| crystal | symmetry | case | theory | remark | result |
|---|---|---|---|---|---|
| InSeS | P21/c, No. 14 | - | HISS | - | computed VBM–CBM gap 2.52 eV |
| ZnRu3V2 | P4/mmm, No. 123 | - | r²SCAN | - | lowest Γ-point phonon frequency excluding acoustic modes (imaginary reported as negative) 118.3 1/cm |
| NbTiCN | P21/m, No. 11 | - | GGA-PBEsol | - | heat of formation -1.21 eV/atom |
| InBSb2 | P-4m2, No. 115 | under uniaxial strain of +2% in the [100] direction | PET-OMat-S (machine-learned potential) | without LO-TO splitting | highest Γ-point phonon frequency 477 1/cm |
| aluminum niobate | P2/c, No. 13 | - | mBJ | doubtful | hole conductivity effective mass (directional harmonic mean) 1.758 m_e |
| Sn2Ag3Ni3 | P-6m2, No. 187 | - | HSE06 | - | computed VBM–CBM gap 0.00 eV |
| PtZrY | P4/nmm, No. 129 | - | rSCAN | - | heat of formation -0.92 eV/atom |
| Al2Ru4TaTi | P4/mmm, No. 123 | - | HSE06 | - | computed VBM–CBM gap 0.00 eV |
| Bi2Sr4O | I4/mmm, No. 139 | - | HSE12+SOC | - | computed VBM–CBM gap 1.11 eV |
| CsKH2Cl4 | I422 | - | HSE06 | - | atomic volume 28.4 Å^3/atom |
| PbMn3 | Pm-3m, No. 221 | - | HSE06 | not the ground state | bulk modulus B 57 GPa |
| MgCa3O | Pm-3m, No. 221 | - | WC | - | N(E) within ~0.2 eV of EF 0.600 states/eV per atom |
| monoclinic LiMnO2 | C2/m | - | PBEsol+DMFT | not the ground state | largest long-lived d-shell local moment in the paramagnetic state 3.878 Bohr magnetons; maximum equal-time d-shell moment 3.957 Bohr magnetons |
| Li2CsSb | Pmmn, No. 59 | - | r2SCAN+D3(BJ) | - | atomic volume 31.0 Å^3/atom |
| Rh3Pd3Zn3InGa2 | Cmm2 | - | GGA-PBEsol | - | N(E) within ~0.4 eV of EF 0.345 states/eV per atom |
| NiCo2PtGe2 | Pmm2, No. 25 | - | MACE-MPA-0 (machine-learned potential) | - | atomic volume 13.2 Å^3/atom |
| SbCu | P63/mmc, No. 194 | - | HSE06 | - | computed VBM–CBM gap 0.00 eV |
| Zn3SbI3 | Pm, No. 6 | - | HSE06 | - | computed direct band gap 1.880 eV |
| Ni2RhTi | I4/mmm, No. 139 | lattice fixed to that of TiRhCu2 | GGA-PBEsol | - | N(E) within ~0.2 eV of EF 1.066 states/eV per atom; ⟨vF⟩ 1.922 10⁵ m/s; near-EF spin polarization -35.22 %; highest spin moment of any atom 0.421 Bohr magnetons |
| La4S2TeSeH4 | C2/m, No. 12 | (010) in-plane biaxial strain of -0.75% | DSH+SOC | - | computed direct band gap 2.955 eV |
| LiTiRuP | F-43m | - | optPBE-vdW | without LO-TO splitting | highest Γ-point phonon frequency 438 1/cm |
| Ti3NbC2N2 | P4mm | - | r²SCAN | - | mean free path le of conduction electrons at 300 K 3.252 nm |
| CoKS2 | R3m, No. 160 | - | GGA-PBEsol | - | Debye temperature ΘD from the average sound velocity 425.9 K |
| GaHf2N | P63/mmc, No. 194 | - | r²SCAN | without LO-TO splitting | highest Γ-point phonon frequency 533 1/cm |